DFT results

PBEsol ΔSCF on r2SCAN+rVV10 geometries predicts that a C atom (bonded to O and 2 C, and to C of the surface; one of 2 alike) of intact adsorbed acetylacetone (enol) on bare (112̄0) face of 4H-SiC (coverage 0.93 per nm²) (remark: at best metastable, as a reacted form is lower) has a binding energy Eb of the carbon 1s level with respect to the vacuum level of the surface without adsorbates (calibrated to one measured line) of 291.93 eV and an EB(C 1s) − EB(substrate C 1s) of 3.83 eV.

PBEsol ΔSCF on r2SCAN+rVV10 geometries predicts that a C atom (in C12H29N3Ta; bonded to N and 3 C) of the adsorbed product of the step Ta(NtBu)(NEt2)3 → Ta(NtBu)(NEt2)2* + NEt2* on clean TiN(100) surface (coverage 0.86 per nm²) (remark: its lab check passed, but had no case like this; the product may have lower forms; the hole is probably overscreened in this small cell) has a C 1s binding energy (referenced to the Fermi level, calibrated to one measured line) of 287.07 eV.

PBEsol ΔSCF on r2SCAN+rVV10 geometries predicts that a C atom (in C5H5MgO3; bonded to H and 2 C; C-C 1.34 to 1.47 Å) of the adsorbed product of the step O-Mg(C5H5)* + O3 → O-Mg(C5H5O3)* (earlier: MgCp2 binds at O-H and loses Cp as CpH) on α-cristobalite SiO2(101) with 4.9 single silanols per nm² (coverage 0.61 per nm²) (remark: its lab check passed, but had no case like this; the product may have lower forms) has a binding energy Eb of the carbon 1s level with respect to the vacuum level of the surface without adsorbates (calibrated to one measured line) of 289.50 eV.

r2SCAN ΔSCF on r2SCAN+rVV10 geometries gives a C atom (bonded to 3 H and N; one of 4 alike) of intact adsorbed SiMe2(NMe2)2 on clean GaAs(110) surface (coverage 0.74 per nm²) (remark: its lab check passed, but had no case like this) a binding energy Eb of the carbon 1s level with respect to the vacuum level of the surface without adsorbates (calibrated to one measured line) of 290.95 eV.